Crystal, Space group, Theory, Result, observed
orthorhombic Sr2La2O5, Cmcm, "an independent-particle absorption spectrum (r²SCAN, shifted to HSE06's gap)", Δn(ω→0) in the IPA 0.053; spread of the absorption onset energy E_onset between polarisations 0.21 eV; index of refraction n(λ → ∞) at the independent-particle level 1.92; high-frequency dielectric constant ε_∞ in the independent-particle approximation 3.68; abs. coeff. (589 nm) 0.00 per μm; double refraction at 589 nm (if that is longer than the direct-gap wavelength) 0.058, -
rhombohedral ordered Mg0.5Hg0.5O, R-3m, "r²SCAN with independent particles and HSE06's gap, at long wavelengths", Δn(ω→0) in the IPA 0.348; index of refraction n(λ → ∞) at the independent-particle level 2.18, -
monoclinic Li2TiTeO6, P2/c, "r²SCAN with independent particles and HSE06's gap, at long wavelengths", Δn(ω→0) in the IPA 0.159; index of refraction n(λ → ∞) at the independent-particle level 1.97, -
orthorhombic Cs2Mg3Te4, Ibam, "r²SCAN+rVV10 with independent particles and HSE06's gap, at long wavelengths", Δn(ω→0) in the IPA 0.002; index of refraction n(λ → ∞) at the independent-particle level 2.18, -
rhombohedral CaVO2, R-3m, "r²SCAN+U with independent particles and r²SCAN+U's gap, at long wavelengths", Δn(ω→0) in the IPA 0.098; index of refraction n(λ → ∞) at the independent-particle level 2.22, -
monoclinic CuV5O12, C2/m, "r²SCAN+U with independent particles and r²SCAN+U's gap, at long wavelengths", Δn(ω→0) in the IPA 0.446; index of refraction n(λ → ∞) at the independent-particle level 2.87, -
chalcopyrite magnesium silicon arsenide, -, "r²SCAN with independent particles and HSE06's gap, at long wavelengths", Δn(ω→0) in the IPA 0.034; index of refraction n(λ → ∞) at the independent-particle level 2.93, -
chalcopyrite-type zinc germanium phosphide, -, "r²SCAN+rVV10 with independent particles and HSE06's gap, at long wavelengths", Δn(ω→0) in the IPA 0.020; index of refraction n(λ → ∞) at the independent-particle level 3.15, "size of the birefringence = 0.04 (at 10600 nm), refractive index = 3.09 (chalcopyrite)"
tetragonal TiGeO4, I4_1md, "r²SCAN with independent particles and HSE06's gap, at long wavelengths", Δn(ω→0) in the IPA 0.135; index of refraction n(λ → ∞) at the independent-particle level 2.21, -
Cs2NaNbSe4, Fddd, "r²SCAN+rVV10 with independent particles and HSE06's gap, at long wavelengths", Δn(ω→0) in the IPA 0.012; index of refraction n(λ → ∞) at the independent-particle level 2.10, -
rhombohedral MgTiN2, R-3m, "r²SCAN with independent particles and HSE06's gap, at long wavelengths", Δn(ω→0) in the IPA 0.417; index of refraction n(λ → ∞) at the independent-particle level 2.95, -
monoclinic Cu2CdSnSe2S2, C2, "r²SCAN with independent particles and HSE06's gap, at long wavelengths", Δn(ω→0) in the IPA 0.162; index of refraction n(λ → ∞) at the independent-particle level 2.91, -
hexagonal scandium oxysulfide, P6_3/mmc, "r²SCAN with independent particles and HSE06's gap, at long wavelengths", Δn(ω→0) in the IPA 0.034; index of refraction n(λ → ∞) at the independent-particle level 2.36, -
orthorhombic LaGaOS2, Pbcm, "r²SCAN with independent particles and HSE06's gap, at long wavelengths", Δn(ω→0) in the IPA 0.135; index of refraction n(λ → ∞) at the independent-particle level 2.43, -
triclinic La7Nb3W4O30, P-1, "r²SCAN with independent particles and HSE06's gap, at long wavelengths", Δn(ω→0) in the IPA 0.137; index of refraction n(λ → ∞) at the independent-particle level 2.16, -
cubic MgFeCr4O8, F-43m, "r²SCAN+U with independent particles and r²SCAN+U's gap, at long wavelengths", Δn(ω→0) in the IPA 0.044; index of refraction n(λ → ∞) at the independent-particle level 2.19, -
triclinic Gd2Mo4O15, P-1, "r²SCAN+U with independent particles and r²SCAN+U's gap, at long wavelengths", Δn(ω→0) in the IPA 0.065; index of refraction n(λ → ∞) at the independent-particle level 2.15, -
tetragonal AgPN2, I-42d, "r²SCAN with independent particles and HSE06's gap, at long wavelengths", Δn(ω→0) in the IPA 0.037; index of refraction n(λ → ∞) at the independent-particle level 2.25, -
triclinic CuIn3Se5, P1, "r²SCAN with independent particles and HSE06's gap, at long wavelengths", Δn(ω→0) in the IPA 0.063; index of refraction n(λ → ∞) at the independent-particle level 2.78, -
Bi3SbTe6, R3m, "r²SCAN with independent particles and HSE06's gap, at long wavelengths", Δn(ω→0) in the IPA 0.444; index of refraction n(λ → ∞) at the independent-particle level 4.73, -
tetragonal Cd4BeSe5, I-4, "r²SCAN with independent particles and G0W0's gap, at long wavelengths", Δn(ω→0) in the IPA 0.011; index of refraction n(λ → ∞) at the independent-particle level 2.42, -
cubic ordered Mg0.25Zn0.75S, P-43m, "r²SCAN with independent particles and HSE06's gap, at long wavelengths", Δn(ω→0) in the IPA 0.000; index of refraction n(λ → ∞) at the independent-particle level 2.20, -
rhombohedral calcium uranate, -, "r²SCAN with independent particles and HSE06's gap, at long wavelengths", Δn(ω→0) in the IPA 0.026; index of refraction n(λ → ∞) at the independent-particle level 2.24, -
rhombohedral Li2MoBr6, R-3, "r²SCAN+U+rVV10 with independent particles and r²SCAN+U+rVV10's gap, at long wavelengths", Δn(ω→0) in the IPA 0.081; index of refraction n(λ → ∞) at the independent-particle level 2.41, -